- PtCrTi2 in Fm-3m: DFT (r2SCAN) formation enthalpy -0.51 eV atom⁻¹
- Sr2PdAgN in P4/mmm: DFT (r2SCAN) bulk modulus B 62 GPa
- GaFeNb in Imma: DFT (r2SCAN) principal component of the electric field gradient at the niobium site 2.68 ×10²¹ V/m², EFG asymmetry parameter η at the Nb site 0.71, size of the Nb NMR quadrupolar coupling CQ 20.7 MHz, highest ν_NQR(Nb) 3.31 MHz, principal component of the electric field gradient at the iron site -2.56 ×10²¹ V/m², EFG asymmetry parameter η at the Fe site 0.31
- IrZnCu2O6 in R3: hybrid DFT (HSE06) calculated Eg 0.67 eV